According to r2SCAN, Cs₃Pb₃Bi [P2₁/m, No. 11] has a V/N of 52.0 Å³ per atom.